Calculated properties

Formula & Space group & Theory & Result \\
\hline
Li$_2$CaZrS$_4$ & P2/m, monoclinic & r²SCAN & m$_h$* (2° from a*) 0.61 m_e; hole effective mass along [010] 1.2 m_e; valence-band hole effective mass at an angle of 2° to c 1.9 m_e \\
PaO$_2$Cl & Cmcm, orthorhombic & r2SCAN+rVV10 & hole mass parallel to the c-axis 0.50 m_e; hole effective mass along [010] 1.4 m_e; hole mass along the a-axis 3.5 m_e \\
Li$_2$Pb$_2$WO$_6$ & P$\bar{3}$, trigonal & r2SCAN+rVV10 & basal-plane hole effective mass 1.1 m_e; hole mass parallel to the c-axis 1.6 m_e \\
Ag$_3$NpCl$_7$ & Cm, monoclinic & r2SCAN+rVV10 & hole mass 9° off the a-axis 4.9 m_e; hole effective mass along [010] 11 m_e; hole effective mass at 9° from the c* axis 20 m_e \\